Q: What does AM05 give for SnO in No. 59 (-1.6% biaxial strain in the (100) plane) (remark: doubtful)?
A: The density of states within about 0.4 eV of the Fermi level is 0.045 states/eV per atom.

Task: estimate the rVV10 result for a neutral W interstitial in NbW2MoS8 in P-6m2 (36-atom cell) (remark: doubtful: the cells may differ in a second way, such as a distortion that only some of them made, so their differences needn't come from the stated change).
Answer: density of states within about 0.4 eV of the Fermi level 0.388 states/eV per atom

Q: What does GGA-PBE give for vanadium on the zirconium site in AlZrB4 in No. 47 (+1% in-plane biaxial strain, (001)-oriented (hexagonal parent {10-10}), doping level 1 in 4)?
A: The density of states within about 0.4 eV of the Fermi level is 0.208 states/eV per atom, the spin polarisation near the Fermi level is 0.79 %, the net spin moment of the cell is 0.224 μB and the largest spin moment on one atom is 0.218 μB.

Task: estimate the r2SCAN meta-GGA result for Al5Co4Nb2Ti in No. 6.
Answer: density of states within about 0.4 eV of the Fermi level 0.704 states/eV per atom and energy of mixing from Ti3Co4Al5 and Nb3Co4Al5 in the Pm structure -7.965 meV/atom

Task: estimate the r2SCAN+D3(BJ) result for a neutral Sb-on-As antisite (site 5 of 7) in SbAs7 in Pm (64-atom cell) (remark: doubtful).
Answer: density of states within about 0.4 eV of the Fermi level 0.113 states/eV per atom

Q: What does GGA-PBE give for RuIrPtNiAl4 in Pmmm?
A: The density of states within about 0.4 eV of the Fermi level is 0.338 states/eV per atom and the energy of mixing from RuPt2NiAl4 and RuIr2NiAl4 in the Pmmm structure is 3.271 meV/atom.

Task: estimate the GGA-PBE result for Ti2TaPd3Si2Ge in Pm.
Answer: density of states within about 0.4 eV of the Fermi level 0.595 states/eV per atom

Task: estimate the r2SCAN+D3(BJ) result for W3NbS8 in No. 25.
Answer: density of states within about 0.4 eV of the Fermi level 0.212 states/eV per atom

Task: estimate the GGA-PBEsol result for HfSnTe4 in Imma.
Answer: density of states within about 0.4 eV of the Fermi level 0.503 states/eV per atom

Q: What does GGA-PBE give for MoNbSe4 in No. 187?
A: The density of states within about 0.4 eV of the Fermi level is 0.396 states/eV per atom.

Task: estimate the revPBE result for Zr substituting for Hf in C15 HfFe2 in Fd-3m (25% Zr).
Answer: density of states within about 0.4 eV of the Fermi level 0.786 states/eV per atom, spin polarisation near the Fermi level -9.34 %, net spin moment of the cell 12.74 μB and largest spin moment on one atom 1.938 μB

Q: What does DFT-LDA give for a neutral vanadium vacancy (Vac_V) in C15 V2Ta (simulation box of 24 atoms)?
A: The density of states within about 0.4 eV of the Fermi level is 1.062 states/eV per atom.

Task: estimate the GGA-PBEsol result for a neutral titanium vacancy (V_Ti) (site 3 of 4) in Ti3CN2 in No. 12 (simulation box of 36 atoms).
Answer: density of states within about 0.4 eV of the Fermi level 0.286 states/eV per atom

Task: estimate the r2SCAN+rVV10 result for WMoTa2Se8 in No. 44.
Answer: density of states within about 0.4 eV of the Fermi level 0.348 states/eV per atom

Q: What does GGA-PBE give for PdPt5Si3 in No. 5?
A: The density of states within about 0.4 eV of the Fermi level is 0.290 states/eV per atom.

Q: What does r2SCAN meta-GGA give for a neutral boron interstitial defect (B_i) in A7 Sb (simulation box of 32 atoms)?
A: The density of states within about 0.4 eV of the Fermi level is 0.292 states/eV per atom.

Task: estimate the GFN1-xTB (tight binding) result for Sb substituting for Ge (site 2 of 4) in Si8CGe7 in Amm2 (14.3% Sb).
Answer: density of states within about 0.4 eV of the Fermi level 0.157 states/eV per atom

Q: What does rSCAN give for MoTi3N2 in No. 5?
A: The density of states within about 0.4 eV of the Fermi level is 0.674 states/eV per atom.

Q: What does GGA-PBEsol give for vanadium on the tantalum site (site 2 of 2) in TaSiC2 in No. 156 (V doping level: 25%)?
A: The density of states within about 0.4 eV of the Fermi level is 0.288 states/eV per atom.

Task: estimate the GGA-PBEsol result for a neutral antimony vacancy (V_Sb) in BiAgK2Sb2 in No. 115 (simulation box of 24 atoms) (remark: doubtful).
Answer: density of states within about 0.4 eV of the Fermi level 0.257 states/eV per atom

Task: estimate the GGA-PBEsol result for Ni10Pd2CoFeMn2 in No. 139.
Answer: density of states within about 0.4 eV of the Fermi level 0.975 states/eV per atom, spin polarisation near the Fermi level -42.89 %, largest spin moment on one atom 3.456 μB and energy of mixing from MnFePdNi5 and MnCoPdNi5 in the P4/mmm structure 1.311 meV/atom

Task: estimate the GGA-PBEsol result for zinc on the copper site (Zn_Cu) (6-fold site) in Cu2Ti4O in No. 216 (1 out of 8).
Answer: density of states within about 0.4 eV of the Fermi level 1.014 states/eV per atom

Q: What does r2SCAN meta-GGA give for lead on the indium site (Pb_In) in InAg3 in No. 12 (Pb doping level: 16.7%)?
A: The density of states within about 0.4 eV of the Fermi level is 0.272 states/eV per atom.

Task: estimate the WC result for a neutral carbon vacancy (V_C) (site 2 of 3) in SnSi4C3Ge2 in No. 156 (simulation box of 30 atoms).
Answer: density of states within about 0.4 eV of the Fermi level 0.199 states/eV per atom